Simulation summary

| formula | space group | theory | remark | formation energy [eV/atom] |
|---|---|---|---|---|
| Zr3WSe8 | R-3m | DFT-HSE06 | doubtful: it includes the strain energy of another functional's geometry | -1.13 |
| Cu6 O8 Zn1 | Fm$\bar{3}$m | OFR2 | doubtful: it includes the strain energy of another functional's geometry | -0.76 |
| Ga2Si2S7 | C2/m | DFT-r2SCAN | - | -0.51 |
| Ag1 Au2 In2 Pt1 | R3m | r2SCAN+rVV10 | doubtful: it includes the strain energy of another functional's geometry | -0.10 |
| Fe1 Pt4 Zr1 | F$\bar{4}$3m | LAK | doubtful: it includes the strain energy of another functional's geometry | -0.46 |
| La9 Mn2 Sn3 | P$\bar{3}$m1 | BLYP | doubtful: it includes the strain energy of another functional's geometry | -0.28 |
| Rh7Pt | Fmm2 | DFT (LDA) | doubtful: it includes the strain energy of another functional's geometry | 0.05 |
| ordered InP$_{0.375}$Sb$_{0.625}$ | P3m1 | PBEsol+D3(BJ) | doubtful: it includes the strain energy of another functional's geometry | 0.01 |
| Mg2 Sr1 Te3 | P$\bar{3}$m1 | DFT-HSE06 | doubtful: it includes the strain energy of another functional's geometry | -1.25 |
| Fe3 Ir4 | I4/mmm | DFT-r2SCAN | doubtful: it includes the strain energy of another functional's geometry | -0.01 |
| K4 Ni1 Pt1 Se4 | Cm | SevenNet-l3i5 (machine-learned potential) | - | -0.86 |
| Al1 Sn1 | P$\bar{6}$m2 | RPA@r2SCAN | - | 0.18 |
| Cu1 O2 Te1 Tl5 | P4/mmm | r2SCAN+rVV10 | doubtful: it includes the strain energy of another functional's geometry | -0.39 |
| Ti3VAl2N2 | P-6m2 | DFT-PBEsol | - | -1.17 |
| TaW4MoAs6 | P3m1 | r2SCAN-L | doubtful: it includes the strain energy of another functional's geometry | 0.42 |
| Ba1 N3 Ru1 | Cmcm | PET-OMAD-S (machine-learned potential) | - | -0.31 |